Calculated properties

gallium arsenide (GaAs) (F$\bar{4}$3m), ordered alloy formed by replacing 1 out of every 8 As atoms with N, neutral Ga8As7N cell of symmetry F-43m, in tension along [111], other stresses relaxed / DFT-r2SCAN (remark: the structure may change to another form before the highest stress) / min. Ga-N distance at max. stress (neighbors defined at zero strain): 1.94 angstrom / largest separation of initially neighbouring gallium and nitrogen atoms at the highest stress reached: 4.18 angstrom / min. Ga-As distance at max. stress (neighbors defined at zero strain): 2.36 angstrom / largest separation of initially neighbouring gallium and arsenic atoms at the highest stress reached: 3.00 angstrom